Simulation summary

According to binary-encounter-Bethe (BEB) theory on Hartree-Fock orbitals with an ωB97M-V threshold, gaseous AlCl2(SMe) (name: dichloro(methanethiolato)aluminium) (remark: not checked against measurements) has a Maxwellian electron-impact ionization rate coefficient at T_e = 2 eV of 3.3e-16 m³/s, a Maxwellian electron-impact ionization rate coefficient at T_e = 3 eV of 2.9e-15 m³/s, a Maxwellian electron-impact ionization rate coefficient at T_e = 5 eV of 2e-14 m³/s and a Maxwellian electron-impact ionization rate coefficient at T_e = 10 eV of 1.1e-13 m³/s.
At the binary-encounter-Bethe (BEB) theory on Hartree-Fock orbitals with an ωB97M-V threshold level, gaseous GaCl(NEt2) (name: chloro(diethylamido)gallium) (remark: not checked against measurements) shows a Maxwellian electron-impact ionization rate coefficient at T_e = 2 eV of 4.9e-16 m³/s, a Maxwellian electron-impact ionization rate coefficient at T_e = 3 eV of 3.7e-15 m³/s, a Maxwellian electron-impact ionization rate coefficient at T_e = 5 eV of 2.4e-14 m³/s and a Maxwellian electron-impact ionization rate coefficient at T_e = 10 eV of 1.3e-13 m³/s.
At the binary-encounter-Bethe (BEB) theory on Hartree-Fock orbitals with an ωB97M-V threshold level, gaseous AlH(NHMe) (name: hydrido(methylamido)aluminium) (remark: not checked against measurements) shows a Maxwellian electron-impact ionization rate coefficient at T_e = 2 eV of 6.9e-16 m³/s, a Maxwellian electron-impact ionization rate coefficient at T_e = 3 eV of 3.7e-15 m³/s, a Maxwellian electron-impact ionization rate coefficient at T_e = 5 eV of 1.8e-14 m³/s and a Maxwellian electron-impact ionization rate coefficient at T_e = 10 eV of 7.6e-14 m³/s.
According to binary-encounter-Bethe (BEB) theory on Hartree-Fock orbitals with an ωB97M-V threshold, gaseous SnMe2(NH2) (name: amidodimethyltin) (remark: not checked against measurements) has a Maxwellian electron-impact ionization rate coefficient at T_e = 2 eV of 7.6e-16 m³/s, a Maxwellian electron-impact ionization rate coefficient at T_e = 3 eV of 4.3e-15 m³/s, a Maxwellian electron-impact ionization rate coefficient at T_e = 5 eV of 2.2e-14 m³/s and a Maxwellian electron-impact ionization rate coefficient at T_e = 10 eV of 9.9e-14 m³/s.
According to binary-encounter-Bethe (BEB) theory on Hartree-Fock orbitals with an ωB97M-V threshold, gaseous Cu(OMe) (name: methoxocopper) (remark: not checked against measurements; Hartree-Fock's electronic state may differ from DFT's) has a Maxwellian electron-impact ionization rate coefficient at T_e = 2 eV of 3.9e-16 m³/s, a Maxwellian electron-impact ionization rate coefficient at T_e = 3 eV of 2.3e-15 m³/s, a Maxwellian electron-impact ionization rate coefficient at T_e = 5 eV of 1.2e-14 m³/s and a Maxwellian electron-impact ionization rate coefficient at T_e = 10 eV of 5.6e-14 m³/s.
At the binary-encounter-Bethe (BEB) theory on Hartree-Fock orbitals with an ωB97M-V threshold level, gaseous CrO2Br (name: bromodioxochromium) (remark: not checked against measurements; its ionization threshold is unsure; Hartree-Fock's electronic state may differ from DFT's) shows a Maxwellian electron-impact ionization rate coefficient at T_e = 2 eV of 1.6e-16 m³/s, a Maxwellian electron-impact ionization rate coefficient at T_e = 3 eV of 1.5e-15 m³/s, a Maxwellian electron-impact ionization rate coefficient at T_e = 5 eV of 1e-14 m³/s and a Maxwellian electron-impact ionization rate coefficient at T_e = 10 eV of 5.7e-14 m³/s.
According to binary-encounter-Bethe (BEB) theory on Hartree-Fock orbitals with an ωB97M-V threshold, gaseous TiOI2 (name: diiodooxotitanium) (remark: not checked against measurements; Hartree-Fock's electronic state may differ from DFT's) has a Maxwellian electron-impact ionization rate coefficient at T_e = 2 eV of 5.3e-16 m³/s, a Maxwellian electron-impact ionization rate coefficient at T_e = 3 eV of 4.2e-15 m³/s, a Maxwellian electron-impact ionization rate coefficient at T_e = 5 eV of 2.6e-14 m³/s and a Maxwellian electron-impact ionization rate coefficient at T_e = 10 eV of 1.2e-13 m³/s.
According to binary-encounter-Bethe (BEB) theory on Hartree-Fock orbitals with an ωB97M-V threshold, gaseous GeH2Me (name: dihydrido(methyl)germanium) (remark: not checked against measurements) has a Maxwellian electron-impact ionization rate coefficient at T_e = 2 eV of 4.1e-16 m³/s, a Maxwellian electron-impact ionization rate coefficient at T_e = 3 eV of 2.5e-15 m³/s, a Maxwellian electron-impact ionization rate coefficient at T_e = 5 eV of 1.3e-14 m³/s and a Maxwellian electron-impact ionization rate coefficient at T_e = 10 eV of 6.1e-14 m³/s.
According to binary-encounter-Bethe (BEB) theory on Hartree-Fock orbitals with an ωB97M-V threshold, gaseous SiFI (name: fluoroiodosilylene) (remark: not checked against measurements) has a Maxwellian electron-impact ionization rate coefficient at T_e = 2 eV of 4.4e-16 m³/s, a Maxwellian electron-impact ionization rate coefficient at T_e = 3 eV of 3.2e-15 m³/s, a Maxwellian electron-impact ionization rate coefficient at T_e = 5 eV of 1.8e-14 m³/s and a Maxwellian electron-impact ionization rate coefficient at T_e = 10 eV of 7.8e-14 m³/s.
At the binary-encounter-Bethe (BEB) theory on Hartree-Fock orbitals with an ωB97M-V threshold level, gaseous (CH2SiH3)2 (name: 1,4-disilabutane) (remark: not checked against measurements) shows a Maxwellian electron-impact ionization rate coefficient at T_e = 2 eV of 2.5e-16 m³/s, a Maxwellian electron-impact ionization rate coefficient at T_e = 3 eV of 2.4e-15 m³/s, a Maxwellian electron-impact ionization rate coefficient at T_e = 5 eV of 1.7e-14 m³/s and a Maxwellian electron-impact ionization rate coefficient at T_e = 10 eV of 9.6e-14 m³/s.
At the binary-encounter-Bethe (BEB) theory on Hartree-Fock orbitals with an ωB97M-V threshold level, gaseous Co(CO)2(NO)(N2) (name: dicarbonyl(dinitrogen)(nitrosyl)cobalt) (remark: not checked against measurements; its ionization threshold is unsure; Hartree-Fock's electronic state may differ from DFT's; spin-contaminated) shows a Maxwellian electron-impact ionization rate coefficient at T_e = 2 eV of 2.8e-16 m³/s, a Maxwellian electron-impact ionization rate coefficient at T_e = 3 eV of 1.8e-15 m³/s, a Maxwellian electron-impact ionization rate coefficient at T_e = 5 eV of 1.1e-14 m³/s and a Maxwellian electron-impact ionization rate coefficient at T_e = 10 eV of 6.2e-14 m³/s.
At the binary-encounter-Bethe (BEB) theory on Hartree-Fock orbitals with an ωB97M-V threshold level, gaseous BH(OH) (name: hydrido(hydroxo)boron) (remark: not checked against measurements) shows a Maxwellian electron-impact ionization rate coefficient at T_e = 2 eV of 2.1e-16 m³/s, a Maxwellian electron-impact ionization rate coefficient at T_e = 3 eV of 1.2e-15 m³/s, a Maxwellian electron-impact ionization rate coefficient at T_e = 5 eV of 6.1e-15 m³/s and a Maxwellian electron-impact ionization rate coefficient at T_e = 10 eV of 2.9e-14 m³/s.
According to binary-encounter-Bethe (BEB) theory on Hartree-Fock orbitals with an ωB97M-V threshold, gaseous HfBr4 (name: hafnium tetrabromide) (remark: not checked against measurements; Hartree-Fock's electronic state may differ from DFT's) has a Maxwellian electron-impact ionization rate coefficient at T_e = 2 eV of 4.4e-16 m³/s, a Maxwellian electron-impact ionization rate coefficient at T_e = 3 eV of 4.1e-15 m³/s, a Maxwellian electron-impact ionization rate coefficient at T_e = 5 eV of 2.9e-14 m³/s and a Maxwellian electron-impact ionization rate coefficient at T_e = 10 eV of 1.4e-13 m³/s.
At the binary-encounter-Bethe (BEB) theory on Hartree-Fock orbitals with an ωB97M-V threshold level, gaseous Ir(CO)(PMe3) (name: carbonyl(trimethylphosphine)iridium) (remark: not checked against measurements; Hartree-Fock's electronic state may differ from DFT's) shows a Maxwellian electron-impact ionization rate coefficient at T_e = 2 eV of 1.1e-15 m³/s, a Maxwellian electron-impact ionization rate coefficient at T_e = 3 eV of 6.6e-15 m³/s, a Maxwellian electron-impact ionization rate coefficient at T_e = 5 eV of 3.4e-14 m³/s and a Maxwellian electron-impact ionization rate coefficient at T_e = 10 eV of 1.6e-13 m³/s.
According to binary-encounter-Bethe (BEB) theory on Hartree-Fock orbitals with an ωB97M-V threshold, gaseous Se(iPr)2 (name: diisopropylselenium) (remark: not checked against measurements) has a Maxwellian electron-impact ionization rate coefficient at T_e = 2 eV of 8.7e-16 m³/s, a Maxwellian electron-impact ionization rate coefficient at T_e = 3 eV of 5.4e-15 m³/s, a Maxwellian electron-impact ionization rate coefficient at T_e = 5 eV of 3.1e-14 m³/s and a Maxwellian electron-impact ionization rate coefficient at T_e = 10 eV of 1.5e-13 m³/s.
At the binary-encounter-Bethe (BEB) theory on Hartree-Fock orbitals with an ωB97M-V threshold level, gaseous WOBr2 (name: dibromooxotungsten) (remark: not checked against measurements; Hartree-Fock's electronic state may differ from DFT's; a ground state's spin is unsure) shows a Maxwellian electron-impact ionization rate coefficient at T_e = 2 eV of 3e-16 m³/s, a Maxwellian electron-impact ionization rate coefficient at T_e = 3 eV of 2.6e-15 m³/s, a Maxwellian electron-impact ionization rate coefficient at T_e = 5 eV of 1.8e-14 m³/s and a Maxwellian electron-impact ionization rate coefficient at T_e = 10 eV of 9.2e-14 m³/s.
At the binary-encounter-Bethe (BEB) theory on Hartree-Fock orbitals with an ωB97M-V threshold level, gaseous CF2=CH (name: 2,2-difluorovinyl radical) (remark: not checked against measurements) shows a Maxwellian electron-impact ionization rate coefficient at T_e = 2 eV of 5.7e-17 m³/s, a Maxwellian electron-impact ionization rate coefficient at T_e = 3 eV of 5.3e-16 m³/s, a Maxwellian electron-impact ionization rate coefficient at T_e = 5 eV of 4e-15 m³/s and a Maxwellian electron-impact ionization rate coefficient at T_e = 10 eV of 2.6e-14 m³/s.
According to binary-encounter-Bethe (BEB) theory on Hartree-Fock orbitals with an ωB97M-V threshold, gaseous WO2I2 (name: diiododioxotungsten) (remark: not checked against measurements; Hartree-Fock's electronic state may differ from DFT's) has a Maxwellian electron-impact ionization rate coefficient at T_e = 2 eV of 3.8e-16 m³/s, a Maxwellian electron-impact ionization rate coefficient at T_e = 3 eV of 3.3e-15 m³/s, a Maxwellian electron-impact ionization rate coefficient at T_e = 5 eV of 2.2e-14 m³/s and a Maxwellian electron-impact ionization rate coefficient at T_e = 10 eV of 1.1e-13 m³/s.
According to binary-encounter-Bethe (BEB) theory on Hartree-Fock orbitals with an ωB97M-V threshold, gaseous BMe2(iPr) (name: isopropyldimethylborane) (remark: not checked against measurements) has a Maxwellian electron-impact ionization rate coefficient at T_e = 2 eV of 2.4e-16 m³/s, a Maxwellian electron-impact ionization rate coefficient at T_e = 3 eV of 2.3e-15 m³/s, a Maxwellian electron-impact ionization rate coefficient at T_e = 5 eV of 1.8e-14 m³/s and a Maxwellian electron-impact ionization rate coefficient at T_e = 10 eV of 1e-13 m³/s.
According to binary-encounter-Bethe (BEB) theory on Hartree-Fock orbitals with an ωB97M-V threshold, gaseous WO(OMe)2 (name: dimethoxooxotungsten) (remark: not checked against measurements; Hartree-Fock's electronic state may differ from DFT's) has a Maxwellian electron-impact ionization rate coefficient at T_e = 2 eV of 6.6e-16 m³/s, a Maxwellian electron-impact ionization rate coefficient at T_e = 3 eV of 3.7e-15 m³/s, a Maxwellian electron-impact ionization rate coefficient at T_e = 5 eV of 1.9e-14 m³/s and a Maxwellian electron-impact ionization rate coefficient at T_e = 10 eV of 9.4e-14 m³/s.
According to binary-encounter-Bethe (BEB) theory on Hartree-Fock orbitals with an ωB97M-V threshold, gaseous Mg(iPr-amd) (name: (N,N'-diisopropylacetamidinato)magnesium) (remark: not checked against measurements) has a Maxwellian electron-impact ionization rate coefficient at T_e = 2 eV of 2.8e-15 m³/s, a Maxwellian electron-impact ionization rate coefficient at T_e = 3 eV of 1.2e-14 m³/s, a Maxwellian electron-impact ionization rate coefficient at T_e = 5 eV of 4.9e-14 m³/s and a Maxwellian electron-impact ionization rate coefficient at T_e = 10 eV of 2.1e-13 m³/s.
According to binary-encounter-Bethe (BEB) theory on Hartree-Fock orbitals with an ωB97M-V threshold, gaseous CFCl3 (name: trichlorofluoromethane) (remark: not checked against measurements) has a Maxwellian electron-impact ionization rate coefficient at T_e = 2 eV of 1.1e-16 m³/s, a Maxwellian electron-impact ionization rate coefficient at T_e = 3 eV of 1.3e-15 m³/s, a Maxwellian electron-impact ionization rate coefficient at T_e = 5 eV of 1.1e-14 m³/s and a Maxwellian electron-impact ionization rate coefficient at T_e = 10 eV of 6.5e-14 m³/s.
According to binary-encounter-Bethe (BEB) theory on Hartree-Fock orbitals with an ωB97M-V threshold, gaseous HfCl(OH)2 (name: chlorodihydroxohafnium) (remark: not checked against measurements; Hartree-Fock's electronic state may differ from DFT's) has a Maxwellian electron-impact ionization rate coefficient at T_e = 2 eV of 6e-16 m³/s, a Maxwellian electron-impact ionization rate coefficient at T_e = 3 eV of 3.3e-15 m³/s, a Maxwellian electron-impact ionization rate coefficient at T_e = 5 eV of 1.7e-14 m³/s and a Maxwellian electron-impact ionization rate coefficient at T_e = 10 eV of 8e-14 m³/s.
According to binary-encounter-Bethe (BEB) theory on Hartree-Fock orbitals with an ωB97M-V threshold, gaseous SiF(OH) (name: fluoro(hydroxo)silicon) (remark: not checked against measurements) has a Maxwellian electron-impact ionization rate coefficient at T_e = 2 eV of 1.1e-16 m³/s, a Maxwellian electron-impact ionization rate coefficient at T_e = 3 eV of 8.9e-16 m³/s, a Maxwellian electron-impact ionization rate coefficient at T_e = 5 eV of 6e-15 m³/s and a Maxwellian electron-impact ionization rate coefficient at T_e = 10 eV of 3.3e-14 m³/s.